Calculated properties

## Ti4NbMoSi2 in Pm
r2SCAN results
density: 5.875 g/cm³
mean distance to the nearest neighbour: 2.543 Å
lattice constant a: 4.964 Å
lattice constant b: 4.982 Å
lattice constant c: 4.989 Å
β of the conventional cell: 90.24 °

## monoclinic Ba2Fe3CuGa10 in Cm, monoclinic
PBEsol results
density: 6.876 g/cm³
mean distance to the nearest neighbour: 2.501 Å
lattice constant a: 11.02 Å
lattice constant b: 6.976 Å
lattice constant c: 8.131 Å
β of the conventional cell: 111.6 °

## BaPbO2 in Pmc21
HSE06+D3 results
density: 7.961 g/cm³
mean distance to the nearest neighbour: 2.400 Å
lattice constant a: 5.024 Å
lattice constant b: 5.621 Å
lattice constant c: 5.562 Å
mean distance from Pb to its 4 nearest neighbours: 2.359 Å

## tetragonal NaAgZnSnS4 in I-4, tetragonal
PBEsol results
density: 3.964 g/cm³
mean distance to the nearest neighbour: 2.414 Å
lattice constant a: 5.433 Å
lattice constant c: 12.58 Å
mean distance from Ag to its 4 nearest neighbours: 2.528 Å
mean distance from Na to its 4 nearest neighbours: 2.661 Å

## tetragonal AgRa2ReS5O in I4mm, tetragonal
r2SCAN results
density: 6.596 g/cm³
mean distance to the nearest neighbour: 2.464 Å
lattice constant a: 6.931 Å
lattice constant c: 9.667 Å
mean distance from O to its nearest neighbour: 1.804 Å
mean distance from S to its nearest neighbour: 2.342 Å

## orthorhombic MoWTl2O8 in Immm, orthorhombic
r2SCAN results
density: 8.566 g/cm³
mean distance to the nearest neighbour: 1.971 Å
lattice constant a: 6.249 Å
lattice constant b: 7.055 Å
lattice constant c: 7.181 Å
mean distance from Mo to its 6 nearest neighbours: 2.008 Å

## orthorhombic V6IrRh3 in Amm2, orthorhombic
r2SCAN results
density: 9.868 g/cm³
mean distance to the nearest neighbour: 2.525 Å
lattice constant a: 4.159 Å
lattice constant b: 4.167 Å
lattice constant c: 15.66 Å
mean distance from Rh to its 4 nearest neighbours: 2.520 Å

## Ta10CuPd in P-1
r2SCAN results
density: 15.82 g/cm³
mean distance to the nearest neighbour: 2.791 Å
lattice constant a: 5.424 Å
lattice constant b: 6.728 Å
lattice constant c: 6.982 Å
mean distance from Cu to its 14 nearest neighbours: 3.003 Å

## monoclinic Pb2Sn2Te3Se in Cm, monoclinic
r2SCAN+rVV10 results
density: 7.258 g/cm³
mean distance to the nearest neighbour: 2.896 Å
lattice constant a: 13.09 Å
lattice constant b: 9.086 Å
lattice constant c: 9.071 Å
β of the conventional cell: 109.2 °

## cubic Ti4Cu9Ag3 in Pm-3m, cubic
r2SCAN results
density: 8.244 g/cm³
mean distance to the nearest neighbour: 2.567 Å
lattice constant a: 6.027 Å
mean distance from Cu to its 8 nearest neighbours: 2.601 Å
mean distance from Ag to its 8 nearest neighbours: 2.640 Å

## orthorhombic Ir3RuO8 in Immm, orthorhombic
r2SCAN results
density: 10.56 g/cm³
mean distance to the nearest neighbour: 1.953 Å
lattice constant a: 6.297 Å
lattice constant b: 6.342 Å
lattice constant c: 6.344 Å
mean distance from Ru to its 6 nearest neighbours: 1.973 Å

## monoclinic MgZnCd4S2Se4 in Cm, monoclinic
HSE06 results
density: 4.842 g/cm³
mean distance to the nearest neighbour: 2.517 Å
lattice constant a: 21.92 Å
lattice constant b: 4.196 Å
lattice constant c: 6.855 Å
β of the conventional cell: 90.17 °

## monoclinic Hf5ZrO2 in C2, monoclinic
r2SCAN results
density: 12.30 g/cm³
mean distance to the nearest neighbour: 2.237 Å
lattice constant a: 9.680 Å
lattice constant b: 5.553 Å
lattice constant c: 5.103 Å
β of the conventional cell: 90.31 °

## orthorhombic Ga2In2P3As in Cmm2, orthorhombic
HSE06 results
density: 4.750 g/cm³
mean distance to the nearest neighbour: 2.440 Å
lattice constant a: 8.061 Å
lattice constant b: 8.086 Å
lattice constant c: 5.760 Å
mean distance from In to its 4 nearest neighbours: 2.548 Å

## monoclinic BaN3Br in P21/m, monoclinic
HSE06 results
density: 4.103 g/cm³
mean distance to the nearest neighbour: 1.946 Å
lattice constant a: 5.715 Å
lattice constant b: 4.580 Å
lattice constant c: 8.163 Å
β of the conventional cell: 100.9 °

## orthorhombic La4Y2Sn3N2 in Imm2, orthorhombic
r2SCAN results
density: 5.966 g/cm³
mean distance to the nearest neighbour: 2.638 Å
lattice constant a: 4.898 Å
lattice constant b: 4.907 Å
lattice constant c: 25.88 Å
mean distance from La to its nearest neighbour: 2.480 Å